According to DFT-PBE, TaMo (Cmmm) has a cell length a of 3.233 Å, a lattice parameter b of 4.674 Å, a cell length c of 4.472 Å, a ρ_calc of 13.61 g/cm³ and an average nearest-neighbor distance of 2.759 Å.

According to DFT-PBE, Sc5Al2N7 (R-3m) (+1% uniaxial strain along [0001]) has a cell length a of 3.114 Å, a cell length c of 53.68 Å, a ρ_calc of 4.164 g/cm³, an average nearest-neighbor distance of 2.191 Å, a d_min(Sc–first shell) of 2.237 Å and a distance from Sc to its farthest first-shell neighbor of 2.238 Å.